Calculated properties

formula & symmetry & system & experimental value & theory & remark & E$_{surf}$ [J/m²] \\
\hline
cubic titanium monocarbide & - & (110) slab, 12.3 Å film & TiC (Fm-3m): mean surface energy = 1.19 J/m² (polycrystal) & PBE & - & 3.60 \\
Ge1 Sn1 Te2 & C2/m & (11$\bar{2}$0) slab, 8.6 Å film & - & LDA & doubtful: it includes the strain energy of another functional's geometry & 0.46 \\
BaIn2SiGe & I4mm & (100) surface, 4.6 Å film & - & PBEsol & - & 0.57 \\
T′-phase lanthanum cuprate & - & (100) slab, 5.9 Å film & - & PET-OMat-S (machine-learned potential) & - & 0.96 \\
indium (In) & Fm$\bar{3}$m & (311) slab, 9.7 Å film & In (phase not stated): mean surface energy = 0.674 J/m² (high temperature, printed temperature unit doubtful) & LDA & - & 0.50 \\
MoNi3 & Pmmn & (100) surface, 4.1 Å film & - & LDA & - & 2.69 \\
tetraindium triselenide (In$_4$Se$_3$) & Pnnm & (100) slab, 12.1 Å film & - & PET-OMat-S+D3(BJ) (machine-learned potential) & - & 0.45 \\
Ag3 Sb1 & Pmmn & (100) slab, 9.6 Å film & - & PBE+D3(BJ) & doubtful: it includes the strain energy of another functional's geometry & 0.97 \\
C49 hafnium digermanide & - & (001) slab, 9.4 Å film & - & PET-OMat-S (machine-learned potential) & - & 1.17 \\
β-tin(IV) nitride & - & (0001) slab, 8.7 Å film & - & PBE & - & 1.52 \\
actinium dihydride (AcH$_2$) & Fm$\bar{3}$m & (111) slab, 6.7 Å film & - & PBEsol & - & 0.69 \\
L12 PdAu$_3$ & Pm$\bar{3}$m & (111) slab, 4.7 Å film & - & PET-MAD-S 1.6 (machine-learned potential) & - & 1.06 \\
As2 Ga1 In2 Sb1 & Cm & (010) slab, 6.4 Å film & - & PBEsol & - & 0.54 \\
rutile zinc difluoride & P4$_2$/mnm & (001) slab, 7.9 Å film & - & PBE & - & 0.64 \\
TaW2 & Fmmm & (001) surface, 6.7 Å film & - & PBE & doubtful: it includes the strain energy of another functional's geometry & 3.24 \\
B1 Co1 Ni1 & Ima2 & (010) slab, 7.4 Å film & - & PBE & doubtful: it includes the strain energy of another functional's geometry & 2.98 \\
C1 Hf4 N3 & C2/m & (010) slab, 6.4 Å film & - & r²SCAN & - & 3.28 \\
fcc nickel & - & (111) slab, 12.0 Å film & Ni (Fm-3m): mean surface energy = 2.28 J/m² (crystal-vapor) & CHGNet 0.3.0 (machine-learned potential) & - & 1.72 \\
β-silicon nitride & - & (0001) slab, 4.4 Å film & Si3N4 (phase not stated): mean surface energy = 1.8 J/m² (clean powder surface) & r²SCAN & doubtful: it includes the strain energy of another functional's geometry & 3.20 \\
AlB2-type molybdenum diboride & - & (11$\bar{2}$0) slab, 7.5 Å film & - & r²SCAN & - & 2.33 \\
Hf4 N3 & I4/mmm & (100) slab, 11.2 Å film & - & r²SCAN & - & 1.69 \\
orthorhombic Ag$_3$Sn & - & (100) slab, 4.9 Å film & - & PET-MAD-S 1.6 (machine-learned potential) & - & 0.68 \\
N3 Ta1 W2 & P$\bar{6}$m2 & (11$\bar{2}$0) slab, 5.8 Å film & - & rev-vdW-DF2 & doubtful: it includes the strain energy of another functional's geometry & 2.41 \\
Mo2 Nb1 & Fmmm & (100) slab, 4.8 Å film & - & PET-MAD-S 1.6 (machine-learned potential) & - & 3.12 \\